Relaxed structures from a DFT study of Mg on Si's site at the perfect screw dislocation in SiC (F-43m)

They can include metastable forms and reference structures, such as a clean host or a free molecule. Learned potentials proposed many of the starting structures, and made any amorphous part.

The defect in the dipole's cell (C288MgSi287), relaxed in r2SCAN:
576
Lattice="16.3671 -15.1168 1.5399 15.8743 15.1168 -1.5401 0 0 12.3218" pbc="T T T"
Si 23.154 7.875 -0.736
C 10.642 7.191 -0.577
C 21.361 7.277 -0.585
Si 10.643 5.306 -0.524
Si 12.425 7.829 -0.47
Si 19.552 10.426 -0.455
C 14.237 4.707 -0.387
C 19.584 4.759 -0.44
Si 16.012 5.356 -0.381
C 16.002 7.243 -0.413
Si 17.781 7.891 -0.439
C 12.422 9.714 -0.442
C 17.772 9.779 -0.396
Si 14.196 10.365 -0.366
Si 14.264 2.821 -0.278
C 14.177 12.25 -0.25
Si 15.939 12.911 -0.217
C 10.923 -0.391 0.048
Si 31.335 0.304 0.028
C 15.882 14.797 -0.018
Si 4.422 0.37 0.073
C 19.772 -2.811 0.299
Si 10.877 -2.279 0.298
C 4.374 2.25 0.302
Si 21.548 -2.164 0.354
Si 27.67 2.801 0.389
C 9.128 -2.988 0.528
Si 6.147 2.869 0.505
Si 9.095 -4.815 0.609
C 25.885 2.299 0.58
C 6.144 4.756 0.582
C 23.404 -5.339 0.654
Si 24.065 5.361 0.723
C 7.284 -5.358 0.85
Si 7.939 5.341 0.811
C 7.944 7.232 0.763
C 24.064 7.245 0.754
Si 25.19 -4.726 0.884
C 25.168 -2.767 0.944
C 22.262 4.789 0.927
Si 9.737 7.835 0.914
Si 22.259 2.929 0.998
Si 20.465 7.909 0.992
C 20.461 9.8 1.04
C 8.271 -0.459 1.124
C 9.805 2.145 1.072
C 11.553 4.684 1.06
Si 13.333 5.326 1.127
Si 18.687 5.383 1.108
C 13.324 7.213 1.088
C 18.682 7.27 1.084
Si 15.103 7.86 1.127
Si 11.52 10.351 1.076
C 3.65 -2.798 1.207
Si 26.966 -2.218 1.182
Si 5.422 -2.135 1.15
C 20.496 2.252 1.206
Si 11.576 2.796 1.173
C 16.911 4.736 1.168
C 15.093 9.746 1.166
Si 16.867 10.397 1.171
C 15.165 2.193 1.299
Si 16.932 2.849 1.273
C 16.84 12.284 1.288
Si 20.493 0.364 1.438
C 18.758 -0.292 1.522
Si 9.948 0.267 1.462
Si 15.226 0.308 1.503
C 5.317 -0.255 1.581
C 13.474 -0.35 1.553
Si 1.753 0.34 1.556
Si 28.704 0.302 1.595
Si 13.52 -2.235 1.746
C 26.985 -0.377 1.669
C 15.406 -12.924 1.766
Si 17.173 -12.268 1.781
C 17.086 -2.832 1.762
Si 18.852 -2.175 1.773
Si 3.475 2.876 1.845
C 17.154 -10.38 1.886
Si 13.58 -9.784 1.933
Si 18.93 -9.734 1.943
Si 15.349 -7.254 1.924
C 15.339 -5.367 1.884
Si 17.113 -4.719 1.879
C 11.756 -2.886 1.854
C 28.621 2.182 1.851
C 11.805 -10.415 2.009
C 13.572 -7.896 1.965
C 18.927 -7.846 1.967
C 20.709 -5.316 2.008
Si 11.766 -4.769 1.963
C 22.512 -2.789 2.034
Si 8.181 -2.247 2.014
Si 9.986 -7.279 2.135
Si 20.71 -7.207 2.06
C 9.986 -5.401 2.13
Si 22.501 -4.693 2.134
Si 6.997 0.446 2.109
C 7.053 2.31 2.098
Si 24.988 2.866 2.152
C 24.969 4.746 2.217
Si 23.156 7.888 2.348
C 26.106 -5.394 2.446
C 8.859 4.699 2.424
Si 6.378 -4.692 2.452
C 6.386 -2.79 2.545
Si 23.132 0.457 2.481
C 23.178 2.315 2.491
Si 8.859 2.806 2.492
Si 21.364 5.398 2.507
C 10.637 7.209 2.501
C 21.364 7.281 2.499
Si 24.307 -2.228 2.555
C 19.584 4.762 2.641
Si 10.645 5.317 2.554
Si 12.421 7.838 2.606
Si 17.78 7.888 2.641
C 12.414 9.728 2.633
Si 19.55 10.421 2.625
C 27.882 -2.871 2.728
Si 19.596 2.878 2.744
C 14.233 4.701 2.692
Si 16.01 5.353 2.699
C 16.001 7.24 2.667
C 17.771 9.775 2.684
Si 14.192 10.37 2.713
Si 2.73 -2.175 2.813
Si 29.652 -2.227 2.846
C 12.481 2.16 2.776
C 17.83 2.226 2.833
Si 14.256 2.814 2.802
C 14.17 12.256 2.831
Si 15.935 12.913 2.867
C 21.45 -0.252 2.996
Si 12.534 0.279 3.042
Si 17.873 0.34 3.029
C 10.732 -0.374 3.133
C 2.631 -0.292 3.065
C 16.127 -0.32 3.069
C 29.633 -0.343 3.075
Si 31.369 0.314 3.104
Si 4.365 0.36 3.146
C 15.88 14.798 3.077
Si 26.082 0.304 3.181
C 18.077 -12.89 3.299
Si 14.512 -12.289 3.345
C 14.421 -2.863 3.301
Si 16.183 -2.206 3.266
C 14.485 -10.402 3.447
Si 16.259 -9.757 3.436
C 18.019 -5.335 3.445
Si 14.441 -4.748 3.416
C 19.774 -2.797 3.378
Si 10.835 -2.249 3.378
Si 21.547 -2.136 3.431
C 4.371 2.251 3.384
C 19.829 -10.357 3.491
C 16.25 -7.87 3.465
Si 12.673 -7.277 3.522
Si 18.028 -7.225 3.49
C 12.669 -5.394 3.489
Si 19.799 -4.69 3.503
C 24.402 -0.447 3.462
Si 27.701 2.81 3.45
Si 10.894 -9.788 3.594
Si 21.608 -9.726 3.627
C 10.892 -7.909 3.632
C 21.609 -7.844 3.633
C 9.046 -2.815 3.604
C 25.921 2.174 3.575
Si 6.136 2.924 3.596
C 23.407 -5.361 3.735
Si 9.066 -4.738 3.687
C 6.139 4.784 3.669
Si 23.401 -7.246 3.788
Si 24.056 5.367 3.804
C 7.944 7.231 3.846
C 24.059 7.25 3.839
C 7.279 -5.338 3.932
Si 7.941 5.344 3.893
Si 25.217 -4.811 3.969
C 25.252 -2.981 4.037
C 22.263 4.763 4.013
Si 9.738 7.827 4.014
Si 22.265 2.876 4.082
C 11.546 4.673 4.139
Si 20.46 7.908 4.073
C 20.454 9.793 4.123
Si 5.423 -2.156 4.229
C 9.785 2.117 4.175
C 16.909 4.735 4.248
Si 13.329 5.32 4.205
Si 18.684 5.382 4.189
C 13.322 7.208 4.162
C 18.678 7.268 4.165
Si 15.102 7.858 4.205
C 15.093 9.745 4.242
Si 11.519 10.337 4.172
Si 16.869 10.397 4.25
C 3.651 -2.809 4.286
Si 27.001 -2.267 4.287
C 20.493 2.25 4.285
Si 11.566 2.78 4.26
C 15.164 2.193 4.376
Si 16.929 2.849 4.352
C 16.843 12.284 4.367
Si 20.538 0.369 4.503
C 13.471 -0.353 4.601
C 27.048 -0.384 4.585
C 5.259 -0.29 4.639
C 18.777 -0.285 4.595
Si 15.22 0.306 4.564
Si 6.978 0.418 4.625
Si 9.901 0.242 4.72
Si 1.756 0.34 4.653
Si 28.746 0.285 4.655
C 15.421 -12.916 4.845
C 17.087 -2.83 4.844
Si 13.515 -2.238 4.814
Si 17.183 -12.264 4.862
C 11.751 -2.892 4.911
Si 18.853 -2.169 4.853
C 28.623 2.168 4.92
Si 3.475 2.875 4.931
C 17.159 -10.378 4.967
Si 13.582 -9.783 5.013
Si 18.933 -9.735 5.024
C 13.571 -7.897 5.047
C 18.926 -7.849 5.047
Si 15.349 -7.253 5.006
C 15.339 -5.366 4.966
Si 11.763 -4.773 5.031
Si 17.114 -4.717 4.96
C 11.802 -10.421 5.088
Si 20.707 -7.216 5.139
C 20.701 -5.329 5.086
C 22.488 -2.824 5.09
C 24.378 -0.465 5.139
Si 9.982 -7.279 5.199
C 9.983 -5.401 5.18
Si 22.488 -4.713 5.205
C 7.041 2.24 5.157
Si 24.961 2.812 5.212
Si 8.174 -2.298 5.273
C 24.966 4.706 5.272
Si 23.152 7.88 5.43
Si 6.367 -4.705 5.543
Si 24.294 -2.301 5.456
C 8.849 4.688 5.503
C 26.105 -5.411 5.558
C 6.367 -2.818 5.649
C 8.263 -0.469 5.61
C 23.157 2.253 5.591
Si 8.838 2.796 5.571
Si 10.643 5.302 5.635
Si 21.359 5.399 5.578
C 10.642 7.183 5.581
C 21.36 7.279 5.577
C 19.581 4.76 5.721
C 16.001 7.243 5.748
Si 12.424 7.823 5.686
Si 17.78 7.89 5.722
C 12.423 9.702 5.711
Si 19.551 10.426 5.707
C 27.875 -2.898 5.828
Si 19.593 2.875 5.821
C 14.236 4.707 5.773
Si 16.011 5.356 5.78
C 17.771 9.778 5.766
Si 14.194 10.361 5.793
Si 2.735 -2.17 5.894
Si 29.638 -2.24 5.938
C 12.499 2.164 5.858
C 17.826 2.225 5.913
Si 14.263 2.821 5.882
C 14.175 12.246 5.908
Si 15.936 12.908 5.945
C 16.11 -0.32 6.146
C 21.365 -0.296 6.09
Si 26.015 0.246 6.052
Si 12.617 0.279 6.12
Si 17.865 0.339 6.098
Si 23.08 0.428 6.099
C 15.879 14.792 6.149
C 10.923 -0.391 6.209
C 29.594 -0.357 6.168
C 2.663 -0.287 6.153
Si 31.343 0.305 6.197
Si 4.423 0.368 6.237
Si 16.175 -2.206 6.344
C 18.077 -12.89 6.384
Si 14.513 -12.293 6.423
C 14.41 -2.861 6.381
C 14.484 -10.407 6.526
Si 16.258 -9.76 6.516
C 16.247 -7.874 6.545
C 18.015 -5.342 6.526
Si 14.435 -4.748 6.496
C 19.766 -2.813 6.458
Si 10.877 -2.279 6.46
Si 21.537 -2.162 6.505
C 4.373 2.248 6.465
Si 27.682 2.781 6.515
C 19.828 -10.357 6.574
Si 12.666 -7.279 6.603
Si 18.025 -7.229 6.57
C 12.658 -5.392 6.569
Si 19.793 -4.701 6.582
C 25.896 2.12 6.612
Si 10.886 -9.798 6.67
Si 21.606 -9.722 6.718
C 10.881 -7.907 6.711
C 21.607 -7.841 6.718
C 9.128 -2.987 6.69
Si 6.146 2.866 6.667
C 6.142 4.752 6.743
C 23.399 -5.354 6.814
Si 9.095 -4.814 6.772
Si 23.401 -7.245 6.87
Si 24.063 5.349 6.878
C 7.941 7.221 6.924
C 24.064 7.236 6.917
C 7.283 -5.355 7.015
Si 25.187 -4.758 7.048
Si 7.936 5.335 6.972
C 25.17 -2.841 7.108
C 22.258 4.789 7.088
Si 9.737 7.817 7.076
C 9.804 2.144 7.234
Si 22.255 2.93 7.153
C 11.552 4.683 7.222
C 13.323 7.21 7.249
C 18.68 7.27 7.246
Si 20.463 7.908 7.154
C 20.46 9.799 7.202
Si 11.522 10.323 7.233
Si 5.422 -2.135 7.313
C 8.27 -0.459 7.285
Si 11.575 2.795 7.335
C 16.91 4.736 7.33
Si 13.332 5.324 7.288
Si 18.686 5.383 7.27
Si 15.101 7.858 7.288
C 15.091 9.744 7.326
Si 16.865 10.396 7.332
C 3.65 -2.799 7.369
Si 26.957 -2.263 7.359
C 20.491 2.249 7.364
Si 16.931 2.849 7.435
C 16.837 12.281 7.449
C 15.165 2.193 7.46
C 26.838 -0.388 7.616
Si 9.948 0.267 7.623
Si 20.472 0.356 7.587
C 13.473 -0.351 7.714
C 5.318 -0.256 7.745
C 18.741 -0.296 7.68
Si 1.75 0.337 7.722
Si 15.224 0.307 7.664
Si 28.644 0.271 7.727
C 15.409 -12.924 7.928
Si 17.175 -12.268 7.945
C 17.08 -2.836 7.922
Si 13.519 -2.236 7.907
Si 18.843 -2.179 7.931
C 17.153 -10.381 8.048
C 15.334 -5.372 8.044
Si 17.109 -4.723 8.039
C 11.755 -2.888 8.015
C 28.59 2.155 7.999
Si 3.471 2.873 8.009
Si 13.573 -9.796 8.091
Si 18.928 -9.737 8.105
C 13.565 -7.907 8.125
C 18.923 -7.85 8.128
Si 15.344 -7.259 8.085
Si 11.764 -4.772 8.124
C 11.79 -10.441 8.162
Si 20.705 -7.214 8.221
C 20.7 -5.325 8.168
C 22.494 -2.81 8.183
Si 8.181 -2.247 8.176
Si 9.984 -7.284 8.296
C 9.985 -5.405 8.291
Si 22.49 -4.71 8.29
Si 6.997 0.445 8.271
C 7.052 2.308 8.26
Si 24.978 2.795 8.297
C 24.978 4.691 8.349
Si 23.156 7.882 8.506
C 26.106 -5.426 8.606
Si 6.377 -4.691 8.615
Si 23.083 0.454 8.558
C 8.858 4.696 8.586
C 6.386 -2.791 8.708
Si 24.293 -2.289 8.669
C 23.168 2.309 8.651
Si 8.859 2.804 8.654
Si 10.645 5.314 8.717
Si 21.363 5.397 8.668
C 10.637 7.203 8.666
C 21.363 7.28 8.661
C 19.584 4.76 8.802
C 16 7.24 8.829
Si 12.421 7.833 8.771
Si 17.779 7.888 8.803
C 12.413 9.716 8.798
C 17.77 9.775 8.845
Si 19.549 10.42 8.786
C 27.881 -2.928 8.87
C 12.481 2.16 8.938
Si 19.597 2.875 8.904
C 14.232 4.701 8.854
Si 16.009 5.353 8.861
Si 14.189 10.366 8.875
Si 2.728 -2.176 8.975
Si 29.634 -2.245 9.004
C 17.831 2.225 8.995
Si 14.256 2.814 8.965
C 14.163 12.252 8.991
Si 15.928 12.91 9.026
C 21.425 -0.261 9.145
C 29.584 -0.359 9.213
C 2.629 -0.294 9.227
C 16.126 -0.322 9.232
Si 12.534 0.279 9.204
Si 17.87 0.338 9.192
C 15.864 14.795 9.229
C 10.732 -0.375 9.295
Si 26.051 0.222 9.298
Si 31.333 0.302 9.258
Si 4.364 0.359 9.309
Si 16.181 -2.208 9.428
C 18.072 -12.894 9.463
Si 14.492 -12.307 9.503
C 14.42 -2.867 9.463
C 19.764 -2.805 9.536
Si 10.835 -2.251 9.54
C 24.33 -0.508 9.497
C 4.37 2.25 9.546
C 14.473 -10.417 9.607
Si 16.25 -9.766 9.597
C 16.243 -7.877 9.626
C 12.666 -5.401 9.65
C 18.012 -5.342 9.606
Si 14.438 -4.752 9.577
Si 21.532 -2.145 9.578
Si 27.679 2.778 9.613
C 19.825 -10.361 9.653
Si 12.669 -7.287 9.683
Si 18.021 -7.231 9.651
Si 19.792 -4.698 9.662
C 25.906 2.112 9.731
Si 10.892 -9.811 9.751
Si 21.605 -9.732 9.788
C 10.889 -7.927 9.791
C 21.603 -7.852 9.794
Si 9.065 -4.741 9.848
C 9.046 -2.817 9.766
Si 6.135 2.923 9.758
C 6.138 4.783 9.831
Si 23.395 -7.258 9.947
C 23.398 -5.378 9.893
Si 24.06 5.343 9.953
C 7.943 7.231 10.008
C 24.063 7.233 9.99
C 7.279 -5.342 10.093
Si 25.211 -4.84 10.12
Si 7.941 5.344 10.055
C 25.239 -3.021 10.168
Si 22.27 2.874 10.24
C 22.265 4.758 10.172
Si 9.737 7.829 10.177
Si 20.46 7.907 10.234
C 9.785 2.118 10.336
C 11.546 4.674 10.303
C 13.322 7.209 10.328
C 18.679 7.267 10.326
C 20.454 9.792 10.283
Si 11.52 10.336 10.336
C 3.65 -2.81 10.447
Si 26.999 -2.319 10.415
Si 5.423 -2.156 10.39
C 20.498 2.248 10.446
Si 11.566 2.781 10.422
C 16.91 4.735 10.41
Si 13.329 5.321 10.369
Si 18.685 5.381 10.35
Si 15.101 7.859 10.368
C 15.092 9.746 10.405
Si 16.868 10.398 10.411
C 15.165 2.193 10.538
Si 16.931 2.849 10.514
C 16.841 12.286 10.526
C 27.032 -0.511 10.619
Si 15.221 0.306 10.728
Si 20.54 0.367 10.66
C 13.472 -0.354 10.763
C 5.259 -0.29 10.8
C 18.781 -0.288 10.76
Si 28.676 0.243 10.817
Si 1.746 0.338 10.81
Si 6.979 0.418 10.787
Si 9.901 0.242 10.881
C 15.398 -12.928 11.007
Si 17.167 -12.272 11.024
C 17.087 -2.832 11.006
Si 13.515 -2.239 10.975
Si 18.853 -2.172 11.015
C 24.139 -0.571 11.017
C 17.15 -10.385 11.127
C 15.336 -5.371 11.128
Si 17.112 -4.721 11.122
C 11.751 -2.894 11.072
C 28.584 2.143 11.094
Si 3.471 2.874 11.091
C 11.79 -10.443 11.25
Si 13.571 -9.797 11.175
Si 18.926 -9.74 11.185
C 13.566 -7.907 11.208
C 18.92 -7.855 11.208
Si 15.344 -7.259 11.167
C 20.692 -5.338 11.246
Si 11.763 -4.777 11.192
C 22.464 -2.849 11.247
Si 20.702 -7.223 11.299
C 9.982 -5.407 11.339
C 7.042 2.241 11.318
Si 9.983 -7.287 11.357
Si 22.479 -4.73 11.362
Si 8.174 -2.299 11.433
Si 24.967 2.804 11.415
C 24.97 4.707 11.432
Si 24.281 -2.34 11.569
C 26.103 -5.407 11.721
Si 6.367 -4.707 11.702
Si 8.839 2.798 11.732
C 8.85 4.691 11.665
Si 21.363 5.397 11.739
C 6.367 -2.819 11.809
C 8.264 -0.469 11.771
C 23.161 2.257 11.754
C 27.874 -2.904 11.992
C 12.499 2.164 12.019
Si 19.597 2.874 11.982
Si 2.734 -2.17 12.053
Si 29.635 -2.241 12.099
C 17.83 2.225 12.074
Si 23.104 0.435 12.207
C 29.584 -0.357 12.327
C 2.661 -0.286 12.309
C 16.115 -0.32 12.309
C 21.385 -0.295 12.261
Mg 25.909 0.24 12.26
Si 12.617 0.279 12.281
Si 17.872 0.339 12.262
C 18.071 -12.892 12.542
C 14.412 -2.86 12.542
Si 16.177 -2.205 12.507
Si 14.485 -12.31 12.589
C 14.475 -10.417 12.689
C 19.827 -10.356 12.734
Si 16.251 -9.766 12.677
C 16.245 -7.877 12.706
Si 18.023 -7.231 12.731
C 12.659 -5.392 12.73
C 18.015 -5.342 12.687
Si 14.435 -4.747 12.657
Si 19.795 -4.7 12.744
Si 10.89 -9.8 12.835
Si 12.667 -7.279 12.765
Si 21.607 -9.719 12.879
C 10.882 -7.907 12.872
C 21.61 -7.836 12.878
Si 23.405 -7.236 13.032
